Compound & Symmetry & System & Functional & Remark & Result \\
\hline
MgSn5O6 & P4mm & +0.75% biaxial strain in the (001) plane & CHGNet 0.3.0+D3(BJ) (machine-learned potential) & - & volume per atom 16.7 Å³/atom \\
Mg2PI & R3m & - & PBE+D3(BJ) & - & computed bandgap energy 1.15 eV \\
In4PAs2Sb & Cm & - & DFT-PBE & - & average distance from the In site to its 4 nearest neighbors 2.705 angstrom \\
B2 AlCo & No. 221 & in the CoFe lattice & DFT (LDA) & - & magnetic moment per atom 0.00 μB/atom \\
AlGa$_4$PAs$_4$ & No. 160 & biaxially strained by +2% in the (0001) plane, cell otherwise fixed & optB88-vdW & - & computed bandgap energy 0.51 eV \\
HfMo3N4 & P-3m1 & - & r2SCAN+SOC & - & density of states N(E) averaged over approximately E$_F$ ± 0.2 eV 0.355 states/eV per atom \\
NbTaP$_2$ & No. 44 & - & DFT (LDA) & - & formation energy per atom -1.07 eV per atom \\
Hf$_2$SiN$_4$ & No. 227 & - & DFT-r2SCAN & - & mass density 9.135 g/cm³; mean distance to the closest neighbouring atom 1.927 angstrom; a-axis length 8.624 angstrom; average distance from the Hf site to its 6 nearest neighbors 2.180 angstrom \\
Cs2Ni2Cl3I3 & Cm & - & DFT-PBE & - & magnetic moment per atom 0.40 μB/atom \\
Cr4AlS8 & F-43m & - & DFT-PBEsol & - & magnetic moment per atom 0.08 μB/atom \\
orthorhombic HfNbTi2O8 & Cmmm & - & DFT-r2SCAN & - & density of states N(E) averaged over approximately E$_F$ ± 0.4 eV 0.334 states/eV per atom; spin polarisation of the electronic states near the Fermi level 58.16 % \\
WN2 & P63/mmc & - & PET-OMAD-S (machine-learned potential) & - & B$_0$ 354 GPa \\
WSSe & - & 2D form, +2% in-plane biaxial strain & PBE+SOC & - & energy difference ΔE with respect to the unstrained lattice 11.36 meV atom⁻¹; average in-plane stress σ$_{2D}$ (+ tensile, − compressive) 2.924 N/m \\
NbTaLi$_2$O$_6$ & No. 146 & - & TPSS & doubtful: it includes the strain energy of another functional's geometry & formation energy per atom -2.66 eV per atom \\
Zn$_4$W$_3$Hf$_3$ & No. 38 & - & DFT-PBE & - & density of states N(E) averaged over approximately E$_F$ ± 0.2 eV 0.926 states/eV per atom \\
fluorite-type Sn$_2$Pt & - & - & DFT-PBEsol & doubtful & average Fermi velocity 8.803 10⁵ m/s \\